Computed values

- ScBiGa4Al2N8 (Pm): MACE-MPA-0 (machine-learned potential) bulk modulus 137 GPa
- Ta3Sn (Pm-3n), Ru substituting for Sn, 1 in 8: optPBE-vdW density of states within about 0.4 eV of the Fermi level 0.943 states/eV per atom
- Y2Cu3Zn4Al (P-4m2), neutral Cu-on-Zn antisite (site 1 of 3), 40-atom cell: r²SCAN+SOC density of states within about 0.4 eV of the Fermi level 0.511 states/eV per atom
- Pd2AsTe (P-6m2), (11-20) slab, 6.0 Å thin film: WC (remark: doubtful: it includes the strain energy of another functional's geometry) surface energy 0.80 J/m²
- FeCo2Ni2 (I4mm), point defect Au(Co) (next to 8 Co and 4 Fe), 1/18 substitution: r²SCAN+rVV10 density of states within about 0.4 eV of the Fermi level 0.855 states/eV per atom, spin polarisation near the Fermi level -66.24 %, net spin moment of the cell 68.58 μB, largest spin moment on one atom 2.965 μB
- Cr4Al, (110)-oriented film, t_film ≈ 9 Å, surface ∥ parent {310}_cubic, outermost Cr → Mn: SOGGA (remark: doubtful) density of states within about 0.2 eV of the Fermi level 0.816 states/eV per atom, spin polarisation near the Fermi level 4.93 %, largest spin moment on one atom 3.176 μB
- Zr4Zn2In5 (P2/m): PET-OMat-S (machine-learned potential) shear modulus (Hill average) 47.64 GPa, Young's modulus (Hill average) 120.7 GPa, Poisson's ratio (Hill average) 0.267, longitudinal speed of sound in a polycrystal 4.440 km/s, transverse speed of sound in a polycrystal 2.504 km/s, elastic Debye temperature 299.4 K
- EuHgSnS4 (Ama2): PBEsol density of states within about 0.4 eV of the Fermi level 1.321 states/eV per atom, spin polarisation near the Fermi level 88.18 %, largest spin moment on one atom 6.748 μB
- Cd3Zn5Te8 (R3m), neutral Te vacancy (site 1 of 8), 48-atom cell: HSE06 mean outward shift of the defect site's first shell of neighbours -0.014 Å, largest shift of a host atom 1.065 Å
- Cd2HgSeTe2 (P3m1), point defect Cl(Se) (site 1 of 2), 1/6 substitution: r2SCAN lattice constant a 4.597 Å, lattice constant c 22.00 Å, mean distance from the doped site to its 4 nearest neighbours 2.912 Å, change in volume per atom 1.234 %
- dicopper tin trisulfide (Fdd2), (0 1 0) slab, 17.1 Å thin film: HSE06 (remark: doubtful: it includes the strain energy of another functional's geometry) surface energy 0.43 J/m²
- Mg4IrPdGe2 (P-6m2), point defect Sn(Ge) (next to 3 Ir), 25% Sn doping: HSE03 density of states within about 0.4 eV of the Fermi level 0.176 states/eV per atom
- Ge2Si (I41/amd), neutral Si vacancy, 30-atom cell, Ge-rich: PBEsol formation energy 2.64 eV
- TaPd9Ga2 (I4/mmm): HSE03 density of states within about 0.4 eV of the Fermi level 0.300 states/eV per atom
- ordered Hf0.5Zr0.5SSe (C2/m), 2D form, 5-layer stack: r²SCAN+D3(BJ) mean electron effective mass 0.47 electron masses
- Nb2WReSe8 (Pmm2), point defect Te(Se) (site 3 of 4), 1/16 substitution: MS-B86bl (remark: doubtful: it includes the strain energy of another functional's geometry) substitution energy 0.36 eV
- Pb7S4Se3 (C2/m), point defect P(Se) (site 2 of 2), 1/9 substitution: PBEsol substitution energy 1.79 eV
- V2Pt3S3Se7 (Cm), sheet, 1 layer: r²SCAN+D3(BJ) net magnetic moment 0.13 μB per atom
- Mg4HfAg5 (P4/mmm), (1 0 1) slab, 12.5 Å thin film: HSE06 density of states within about 0.2 eV of the Fermi level 0.405 states/eV per atom
- Mg3NiO4 (Cmmm): PBEsol formation energy -2.22 eV per atom
- CsCdBiBr6 (P312): r2SCAN volume 42.0 Å³ per atom
- Y3Zn9Al2 (C2/m), Pb substituting for Al, 1 in 4: r²SCAN+SOC (remark: doubtful: it includes the strain energy of another functional's geometry) substitution energy 0.74 eV
- ordered Si0.5Sn0.5 (I-4), point defect As(Si) (next to 4 Si), 1/15 substitution: r2SCAN substitution energy 0.79 eV
- CsPb2F5 (I4/mmm), neutral point defect O(i), 32-atom supercell, referenced to the pure elements: BLYP (remark: doubtful: it includes the strain energy of another functional's geometry) formation energy 2.27 eV